gas-phase reaction Si(CH3)3(NHSi(CH3)3) + C6H5OH → Si(CH3)3(OC6H5) + Si(CH3)3(NH2), second reactant: a molecular model of a phenolic hydroxyl; surface modeled: an oxidised carbon mask, or a resist by ωB97M-V//ωB97X-D3(BJ) (remark: not checked against measurements) → molar reaction enthalpy Δ_rH at T = 298 K -34.9 kJ mol⁻¹, reaction Gibbs free energy (T = 100 °C, p = 1 bar) -37.4 kJ mol⁻¹, reaction Gibbs free energy (T = 200 °C, p = 1 bar) -37.9 kJ mol⁻¹, reaction Gibbs free energy (T = 300 °C, p = 1 bar) -38.3 kJ mol⁻¹, reaction Gibbs free energy (T = 400 °C, p = 1 bar) -38.7 kJ mol⁻¹
a-InGaZnO4, In atom (bonded to 5 O at 2.11 to 2.21 Å), non-defective cell, melt-quench realization 2 by HSE06 on r²SCAN geometries (remark: such values missed their lab check, which had only other elements; a learned potential made the glass) → ¹¹⁵In C_Q 281 MHz
bare Mo(110), reaction Mo(CO)6 → Mo(CO)6* (between the inhibitors) at a full inhibitor layer of 2,2,6,6-tetramethyl-3,5-heptanedione (enol) (bound by Hthd → C11H19O2* + ½ H2; 1.3 per nm²), 1.54 nm² cell, gas at 10 Pa by transition-state theory on rev-vdW-DF2//r²SCAN+rVV10 (remark: not checked against measurements; from a constrained structure, not a true saddle; the top may be a constrained point on the way into the layer; with estimated vibrations) → log10 of the net rate per site in s⁻¹ at 150 °C, ignoring competing reactions 0.5, log10 of the net rate per site in s⁻¹ at 250 °C, ignoring competing reactions 0.0, log10 of the net rate per site in s⁻¹ at 350 °C, ignoring competing reactions -0.2
gas-phase ion-pair formation e⁻ + MoCpF → MoCp⁺ + F⁻ + e⁻ by B2GP-PLYP-D3(BJ)//ωB97X-D3(BJ) (remark: not checked against measurements) → thermochemical threshold E_th(0 K) 8.91 eV
SiF3 adsorbate on Rh(211) by rev-vdW-DF2 (remark: this method missed its lab check) → formation energy E_f with respect to gaseous HF, SiH4 and H2 -5.03 eV
vapor-phase conversion of TiBr4 to Ti((CH3)3CNH)Br3 by protonolysis with (CH3)3CNH2 (byproduct HBr) by ωB97X-D3(BJ) → entropy change from separated reactants to the transition state on the singlet potential energy surface at 298 K and 1 bar -163.6 J/(mol K), change in zero-point energy on going from the free reactants to the singlet transition state -13.2 kJ mol⁻¹
dissociative electron capture by gaseous BHI to give BI + H⁻ by CCSD(T)//ωB97X-D3(BJ) (remark: not checked against measurements) → thermochemical threshold E_th(0 K) 2.08 eV
wurtzite GaN with Be on 12.5% of the cation sites and Sn on 12.5% of the cation sites, stress-free, one quasi-random Ga36Be6Sn6N48 cell, single domain by PBEsol (remark: not checked against measurements) → C11 324 GPa, C12 120 GPa, C13 92 GPa, C33 346 GPa, C44 86 GPa